{"formula": "zinc-blende gallium(III) antimonide", "sg": "F4̄3m, #216", "case": "Sc-on-Ga substitution (Sc_Ga), charge 0, atom: Ga with 4 Sb at 2.64 to 2.66 Å, 4.4 Å from the defect", "xc": "PBEsol ΔSCF on r²SCAN geometries", "remark": "such values missed their lab check, which had only other elements; one k-point can split like atoms by about 0.3 eV", "change in gallium 2p binding energy from its perfect-crystal value [eV]": 0.00}
{"formula": "amorphous Ga-Zn-O with Ga:Zn = 2:1", "case": "Ga atom (neighbours O at 1.87, 1.90, 1.90, 1.94 and 2.03 Å; nearest metal Ga at 2.88 Å), defect-free, melt-quenched sample 8", "xc": "LAK ΔSCF on r²SCAN geometries", "remark": "not checked against measurements; a learned potential made the glass", "Ga 2p XPS binding energy shift vs. the mean over Ga atoms in the defect-free film [eV]": -0.29}
{"formula": "amorphous Ga-Zn-O with Ga:Zn = 1:1", "case": "Ga atom (neighbours O at 1.81, 1.83, 1.85 and 1.87 Å; nearest metal Zn at 3.17 Å; 2.56 Å from the defect) at interstitial H (charge +1; as a hydroxyl; nearest metals Ga at 2.4 Å, Zn at 2.5 Å, Ga at 2.6 Å, Zn at 3.1 Å and Zn at 3.1 Å)", "xc": "LAK ΔSCF on r²SCAN geometries", "remark": "not checked against measurements; a learned potential made the glass; includes a lasting rearrangement of the glass; without the cell's charged background, about 0.2 eV higher per unit of positive charge", "Ga 2p XPS binding energy shift vs. the mean over Ga atoms in the defect-free film [eV]": 0.21}
{"formula": "amorphous Ga-Zn-O with Ga:Zn = 1:2", "case": "Ga atom (with a share of the trapped electrons; neighbours O at 1.90, 1.90, 2.08 and 2.12 Å; nearest metal Zn at 2.85 Å; 1.8 Å from the defect) at an O vacancy (charge 0; the missing O was bonded to 1 Ga and 3 Zn; nearest metals Zn at 1.6 Å, Zn at 1.7 Å, Ga at 1.8 Å, Zn at 2.3 Å and Zn at 3.5 Å)", "xc": "LAK ΔSCF on r²SCAN geometries", "remark": "not checked against measurements; a learned potential made the glass", "Ga 2p XPS binding energy shift vs. the mean over Ga atoms in the defect-free film [eV]": 0.08}
{"formula": "amorphous In-Ga-Zn oxide (In:Ga:Zn = 3:1:1)", "case": "Ga atom (with a share of the trapped electrons; neighbours O at 1.86, 1.93 and 1.93 Å; nearest metal Ga at 2.45 Å; 2.62 Å from the defect) at interstitial H (charge -1; as a hydroxyl; nearest metals Zn at 2.5 Å, In at 2.6 Å, In at 2.6 Å, Ga at 2.6 Å and In at 2.9 Å)", "xc": "HSE06 ΔSCF on r²SCAN geometries", "remark": "not checked against measurements; a learned potential made the glass; metals trap two of the electrons, and in HSE06 such forms are almost never as stable as charge +1; includes a lasting rearrangement of the glass; without the cell's charged background, about 0.2 eV higher per unit of positive charge", "Ga 2p XPS binding energy shift vs. the mean over Ga atoms in the defect-free film [eV]": -0.55}
{"formula": "β-gallia", "sg": "C2/m, #12", "case": "N-on-O substitution adjacent to a Ti-on-Ga substitution (N_O–Ti_Ga), charge 0, on the O site with 3 Ga at 1.84 to 1.94 Å and the Ga site with 6 O at 1.94 to 2.07 Å, atom: Ga with 1 N at 1.85 Å and 3 O at 1.85 to 1.88 Å, 1.9 Å from the defect", "xc": "HSE06 ΔSCF on r²SCAN geometries", "remark": "such values missed their lab check, which had only other elements", "Ga 2p BE shift referenced to the same crystallographic site in the pristine host [eV]": -0.41, "ΔEB(Ga 2p) relative to the perfect-crystal Ga site average [eV]": -0.36}
{"formula": "a-InGaZnO (In:Ga:Zn = 1:4:1)", "case": "Ga atom (with a share of the trapped electrons; neighbours O at 1.90, 1.91 and 1.97 Å; nearest metal In at 2.93 Å; 3.04 Å from the defect) at interstitial H (charge -1; as a hydroxyl; nearest metals Ga at 2.4 Å, In at 2.7 Å, Ga at 3.0 Å, Ga at 3.3 Å and Ga at 3.4 Å)", "xc": "LAK ΔSCF on r²SCAN geometries", "remark": "not checked against measurements; a learned potential made the glass; metals trap two of the electrons, and in HSE06 such forms are almost never as stable as charge +1; includes a lasting rearrangement of the glass; without the cell's charged background, about 0.2 eV higher per unit of positive charge", "Ga 2p XPS binding energy shift vs. the mean over Ga atoms in the defect-free film [eV]": -0.33}
{"formula": "amorphous In-Ga oxide (In:Ga = 1:1)", "case": "Ga atom (neighbours O at 1.83, 1.86, 1.86 and 1.89 Å; nearest metal Ga at 3.16 Å; 3.61 Å from the defect) at interstitial H (charge +1; as a hydroxyl; nearest metals Ga at 2.5 Å, In at 2.7 Å, In at 2.7 Å, Ga at 2.8 Å and In at 3.1 Å)", "xc": "LAK ΔSCF on r²SCAN geometries", "remark": "not checked against measurements; a learned potential made the glass; without the cell's charged background, about 0.2 eV higher per unit of positive charge", "Ga 2p XPS binding energy shift vs. the mean over Ga atoms in the defect-free film [eV]": 0.22}
{"formula": "amorphous In-Ga-O with In:Ga = 1:2", "case": "Ga atom (neighbours O at 1.81, 1.87, 1.92, 2.08 and 2.08 Å; nearest metal In at 3.06 Å; 2.73 Å from the defect) at interstitial H (charge +1; as a hydroxyl; nearest metals In at 2.5 Å, In at 2.5 Å, In at 2.7 Å, Ga at 2.7 Å and Ga at 2.7 Å)", "xc": "r²SCAN ΔSCF", "remark": "not checked against measurements; a learned potential made the glass; without the cell's charged background, about 0.2 eV higher per unit of positive charge", "Ga 2p XPS binding energy shift vs. the mean over Ga atoms in the defect-free film [eV]": 0.10}
{"formula": "a-InGaZnO (In:Ga:Zn = 5:1:6)", "case": "Ga atom (with a share of the trapped electrons; neighbours O at 1.86, 1.92 and 2.08 Å; nearest metal Zn at 2.40 Å; 2.67 Å from the defect) at an O vacancy holding one H (charge -1; as H on metal; the missing O was bonded to 3 In and 1 Ga; nearest metals In at 2.2 Å, In at 2.6 Å, Ga at 2.7 Å, In at 2.8 Å and In at 3.3 Å)", "xc": "r²SCAN ΔSCF", "remark": "not checked against measurements; a learned potential made the glass; it may ionize in a larger cell; metals trap two of the electrons, and in HSE06 such forms are almost never as stable as charge +1; without the cell's charged background, about 0.2 eV higher per unit of positive charge", "Ga 2p XPS binding energy shift vs. the mean over Ga atoms in the defect-free film [eV]": -0.76}
{"formula": "amorphous Ga-Zn-O with Ga:Zn = 5:1", "case": "Ga atom (with a share of the trapped electrons; neighbours O at 1.91, 1.92, 2.10 and 2.17 Å; nearest metal Ga at 2.40 Å; 4.66 Å from the defect) at interstitial H (charge -1; as a hydroxyl; nearest metals Ga at 2.3 Å, Ga at 2.4 Å, Ga at 2.4 Å, Zn at 2.7 Å and Ga at 3.1 Å)", "xc": "LAK ΔSCF on r²SCAN geometries", "remark": "not checked against measurements; a learned potential made the glass; metals trap two of the electrons; includes a lasting rearrangement of the glass; without the cell's charged background, about 0.2 eV higher per unit of positive charge", "Ga 2p XPS binding energy shift vs. the mean over Ga atoms in the defect-free film [eV]": -0.46}
{"formula": "amorphous InGaZnO4 of low density (5.53 g/cm³)", "case": "Ga atom (neighbours O at 1.80, 1.82 and 1.86 Å; H at 1.69 Å; nearest metal Ga at 3.15 Å; 1.69 Å from the defect) at an O vacancy with one H 3.2 Å away (charge -1; as H on metal; the missing O was bonded to 3 In and 1 Ga; the metals nearest to the vacant site are Zn at 1.4 Å, In at 1.8 Å, In at 2.3 Å, Ga at 3.0 Å and Ga at 3.5 Å)", "xc": "HSE06 ΔSCF on r²SCAN geometries", "remark": "not checked against measurements; a learned potential made the glass; metals trap two of the electrons, and in HSE06 such forms are almost never as stable as charge +1; includes a lasting rearrangement of the glass; without the cell's charged background, about 0.2 eV higher per unit of positive charge", "Ga 2p XPS binding energy shift vs. the mean over Ga atoms in the defect-free film [eV]": 0.07}
{"formula": "amorphous In-Ga-O with In:Ga = 2:1", "case": "Ga atom (with a share of the trapped electrons; neighbours O at 1.89, 1.91, 2.08 and 2.08 Å; nearest metal In at 2.66 Å; 1.85 Å from the defect) at an O vacancy (charge 0; the missing O was bonded to 1 In and 2 Ga; nearest metals In at 1.8 Å, Ga at 1.8 Å, Ga at 2.7 Å, Ga at 3.0 Å and In at 3.6 Å)", "xc": "r²SCAN ΔSCF", "remark": "not checked against measurements; a learned potential made the glass; the structure isn't a minimum in HSE06; it may ionize in a larger cell", "Ga 2p XPS binding energy shift vs. the mean over Ga atoms in the defect-free film [eV]": -0.53}
{"formula": "amorphous In-Ga-Zn oxide (In:Ga:Zn = 2:1:1)", "case": "metal atom (of those within 4 Å) whose 1s level changes most at interstitial H (charge +1)", "xc": "LAK ΔSCF on r²SCAN geometries", "remark": "not checked against measurements; a learned potential made the glass; without the cell's charged background, about 0.2 eV higher per unit of positive charge; some sites include a lasting rearrangement of the glass", "Ga 2p XPS binding-energy shift from the element's average in the defect-free film (mean over 7 Ga-occupied sites) [eV]": 0.29, "Ga 2p binding energy minus its mean value in the defect-free film (minimum over 7 Ga sites) [eV]": -0.05, "Ga 2p chemical shift with respect to the average Ga 2p binding energy in the defect-free film, highest of 7 sites where that atom is gallium [eV]": 0.84, "In 3d XPS binding-energy shift from the element's average in the defect-free film (mean over 19 In-occupied sites) [eV]": 0.21, "In 3d binding energy minus its mean value in the defect-free film (minimum over 19 In sites) [eV]": -0.17, "In 3d chemical shift with respect to the average In 3d binding energy in the defect-free film, highest of 19 sites where that atom is indium [eV]": 0.69}
{"formula": "a-InGaZnO (In:Ga:Zn = 3:2:1)", "case": "Ga atom (neighbours O at 1.84, 1.87, 1.87 and 1.89 Å; nearest metal Ga at 3.15 Å; 1.72 Å from the defect) at an O vacancy (charge +2; the missing O was bonded to 1 In and 2 Ga; nearest metals Ga at 1.7 Å, In at 2.4 Å, Ga at 2.9 Å, Ga at 3.0 Å and In at 3.4 Å)", "xc": "LAK ΔSCF on r²SCAN geometries", "remark": "not checked against measurements; a learned potential made the glass; includes a lasting rearrangement of the glass; without the cell's charged background, about 0.2 eV higher per unit of positive charge", "Ga 2p XPS binding energy shift vs. the mean over Ga atoms in the defect-free film [eV]": 0.24}
{"formula": "zinc-blende GaP", "sg": "F-43m", "case": "Mg on Ga's site next to a vacancy of P, charge +2, atom: Ga with 3 P at 2.29 to 2.30 Å, 2.9 Å from the defect", "xc": "PBEsol ΔSCF on r²SCAN geometries", "remark": "such values missed their lab check, which had only other elements; one k-point can split like atoms by about 0.3 eV; less sure, as charge may have moved towards the hole", "change in gallium 2p binding energy from its perfect-crystal value [eV]": 1.03}
{"formula": "pseudomorphic Al0.25Ga0.75N on GaN(0001)", "case": "Ga atom (bonded to 3 N at 1.97 to 2.08 Å and 1 Ga at 2.67 Å; 1.8 Å from the defect's centre; 0.9 Å into the GaN from the interface at the Ga face (0001) of GaN) at an N vacancy (charge -1; 1.6 Å into the GaN from the interface at the Ga face (0001) of GaN) in a stack", "xc": "PBEsol ΔSCF on HSE06 geometries", "remark": "atoms' shifts narrowly missed their lab check; one small model of the interface; the alloy is an ordered stand-in", "ΔEB(Ga 2p) relative to the same atom in the defect-free system [eV]": -0.79, "Ga 2p core-level shift in the initial-state approximation, with respect to the same atom in the absence of the defect [eV]": -0.29, "ΔEB^final(Ga 2p), screening term only, vs. the same atom without the defect [eV]": -0.50}
{"formula": "SiO₂/GaN stack with interfaces on the polar GaN faces", "case": "Ga atom (bonded to 2 N at 1.95 to 1.99 Å and 1 O at 2.22 Å; bonded to the added O; 0.6 Å into the GaN from the interface at the Ga face (0001) of GaN) at an N vacancy with added O (charge 0; spin moment 1 μB; 1.4 Å into the GaN from the interface at the Ga face (0001) of GaN) in a stack", "xc": "r²SCAN ΔSCF on HSE06 geometries", "remark": "atoms' shifts narrowly missed their lab check; one small model of the interface; the mean of any spin-split line", "Ga 2p CLS vs. the mean BE in the defect-free GaN interior [eV]": 0.27}
{"formula": "a-InGaZnO (In:Ga:Zn = 2:1:3)", "case": "Ga atom (neighbours O at 1.85, 1.93, 1.94 and 2.05 Å; H at 1.65 Å; nearest metal Zn at 2.70 Å; 1.65 Å from the defect) at interstitial H (charge -1; as H on metal; nearest metals Ga at 1.6 Å, In at 1.9 Å, Zn at 2.7 Å, Zn at 3.0 Å and Ga at 3.2 Å)", "xc": "r²SCAN ΔSCF", "remark": "not checked against measurements; a learned potential made the glass; usually not the lowest form at this charge; without the cell's charged background, about 0.2 eV higher per unit of positive charge", "Ga 2p XPS binding energy shift vs. the mean over Ga atoms in the defect-free film [eV]": -0.29}
{"formula": "zinc-blende gallium monoarsenide", "case": "C-on-As substitution adjacent to a Se-on-As substitution (C_As–Se_As), charge 0, atom: Ga with 1 C at 2.02 Å, 2 As at 2.49 Å and 1 Se at 2.69 Å, 2.0 Å from the defect", "xc": "HSE06 ΔSCF on r²SCAN geometries", "remark": "such values missed their lab check, which had only other elements; one k-point can split like atoms by about 0.3 eV", "change in gallium 2p binding energy from its perfect-crystal value [eV]": 0.26}
{"formula": "a-InGaZnO (In:Ga:Zn = 1:2:1)", "case": "Ga atom (neighbours O at 1.81, 1.83, 1.83 and 1.89 Å; nearest metal Ga at 3.04 Å), defect-free, melt-quenched sample 6", "xc": "LAK ΔSCF on r²SCAN geometries", "remark": "not checked against measurements; a learned potential made the glass", "Ga 2p XPS binding energy shift vs. the mean over Ga atoms in the defect-free film [eV]": 0.19}
{"formula": "Al₂O₃ layer on the (0001) surface of Al₀.₂₅Ga₀.₇₅N", "case": "Ga atom (bonded to 4 N at 1.86 to 2.00 Å; 1.9 Å from the defect's centre; 1.6 Å into the Al0.25Ga0.75N from the interface at the N face (000-1) of Al0.25Ga0.75N) at an N dangling bond (backed by three Ga) (charge -1; 1.0 Å into the Al0.25Ga0.75N from the interface at the N face (000-1) of Al0.25Ga0.75N) in a stack", "xc": "PBEsol ΔSCF on HSE06 geometries", "remark": "atoms' shifts narrowly missed their lab check; one small model of the interface; the glass has partly ordered", "ΔEB(Ga 2p) relative to the same atom in the defect-free system [eV]": -0.88, "Ga 2p core-level shift in the initial-state approximation, with respect to the same atom in the absence of the defect [eV]": -0.83, "ΔEB^final(Ga 2p), screening term only, vs. the same atom without the defect [eV]": -0.05}
{"formula": "amorphous HfO2 on amorphous InGaZn4O7", "case": "Ga atom (bonded to 3 O at 1.82 to 1.96 Å and 1 Zn at 2.40 Å; 2.0 Å from the defect's centre; 2.6 Å into the amorphous InGaZn4O7 from the interface) at an O vacancy (charge 0; 2.0 Å into the amorphous InGaZn4O7 from the interface) in a stack", "xc": "r²SCAN ΔSCF on HSE06 geometries", "remark": "atoms' shifts narrowly missed their lab check; one small model of the interface; includes a wider rearrangement of the stack; atoms move off their sites", "gallium 2p binding energy minus its average over the interior of the amorphous InGaZn₄O₇ lacking the defect [eV]": -0.74}
{"formula": "amorphous Al2O3 on amorphous In3GaZn2O8", "case": "Ga atom (bonded to 4 O at 1.83 to 1.87 Å; 2.6 Å from the defect's centre; 6.1 Å into the amorphous In3GaZn2O8 from the interface) at an O vacancy (charge 0; 6.8 Å into the amorphous In3GaZn2O8 from the interface) in a stack", "xc": "HSE06 ΔSCF", "remark": "atoms' shifts narrowly missed their lab check; one small model of the interface; includes a wider rearrangement of the stack; atoms move off their sites", "gallium 2p binding energy minus its average over the interior of the amorphous In₃GaZn₂O₈ lacking the defect [eV]": -0.43}